LDA+U gives a (001)-oriented TiGe2O6 surface (space group C2) (11.7 Å thick layer) an IP of 8.5 eV.
DFT (r2SCAN) gives a 2D sheet of 1T-tin diselenide (space group P-3m1) (layer count 2) an IP of 6.3 eV.
DFT-LDA predicts that the (100) surface of HfO2 (space group Pca21) (5.2 Å film) has an IP of 7.6 eV.
DFT (r2SCAN) gives a 2D sheet of molybdenum ditelluride an IP of 5.1 eV.
HSE06@PBE predicts that a 2D sheet of PtSnS4 (space group P2/m) (layer count 2) has an IP of 6.7 eV.
SCAN gives a (110)-oriented rocksalt sodium bromide surface (8.5 Å thick layer) an IP of 6.4 eV.
HSEsol predicts that a 2D sheet of GeAsSe (space group Pnna) (layer count 2) has an IP of 6.2 eV.
DFT-LDA predicts that a (11-20)-oriented AlLiPI surface (space group R3m) (6.3 Å thick layer) (remark: doubtful: the cells may differ in a second way, such as a distortion that only some of them made, so their differences needn't come from the stated change) has an IP of 5.0 eV.
r2SCAN+rVV10 gives neutral tin on the selenium site (next to 1 Pt and 2 Sn) in a sheet of PtZrSn2S4Se4 (36-atom host supercell) (remark: doubtful) an IP of 6.0 eV.
MS2 predicts that a sheet of InSbSTe2 (space group R3m) (1 layer) (remark: doubtful) has an IP of 5.8 eV.
As measured, CdF2 (Fm-3m) has an ionisation energy of 11.7 eV (photoemission threshold, Ar-sputtered and annealed surface, UPS). PBEsol+D3(BJ) gives the (111) surface of fluorite CdF2 (space group Fm-3m) (15.9 Å film) an IP of 8.3 eV.
As measured, Bi2Te3 (R-3m) has an ionisation energy of 5.3 eV (photoemission threshold). rev-vdW-DF2 gives a 2D sheet of bismuth telluride (space group R-3m) (layer count 2) an IP of 5.2 eV.
HSE06@PBE gives a sheet of WMoTe3Se (remark: doubtful) an IP of 5.1 eV.
DFT (PBE) predicts that a (100)-oriented ordered Si0.5Ge0.5O2 surface (space group P-421m) (4.4 Å thick layer) has an IP of 7.9 eV.
DFT-LDA predicts that a 2D sheet of 2H-tungsten ditelluride (layer count 3) has an IP of 4.9 eV.
DFT (PBEsol) gives the (001) surface of diamond cubic Si (space group Fd-3m) (16.3 Å film, hydrogen-capped) an IP of 4.8 eV.
DFT (r2SCAN) predicts that a (010)-oriented ordered Ga0.6Al0.4As0.8Sb0.2 surface (space group Imm2) (6.2 Å thick layer) has an IP of 5.0 eV.
r2SCAN+D3(BJ) gives a (001)-oriented SnGeSi surface (space group C2/m) (d_slab = 16.0 Å, hydrogen termination) an IP of 4.7 eV.
Measurements on Te (P3121) find an ionisation energy of 4.9 eV (sum of gap and electron affinity). DFT (PBE) gives a (0001)-oriented t-tellurium surface (6.0 Å thick layer) an IP of 5.6 eV.
DFT (r2SCAN) predicts that a (100)-oriented SnHfO4 surface (space group P-421m) (9.7 Å thick layer) has an IP of 8.2 eV.
PBE+D3(BJ) predicts that a 2D sheet of ordered Mo0.5W0.5S2 (space group C2/m) (layer count 3) has an IP of 5.2 eV.
HSE06@PBE gives a (010)-oriented ZnSiS3 surface (space group Cc) (22.2 Å thick layer) an IP of 6.7 eV.
LAK predicts that a neutral tellurium vacancy defect (site 5 of 6) in a sheet of BiSb3Te6 (20-atom host supercell) (remark: doubtful) has an IP of 4.7 eV.
DFT (PBEsol) gives a (001)-oriented La2SO6 surface (space group C2/c) (11.9 Å thick layer) an IP of 4.9 eV.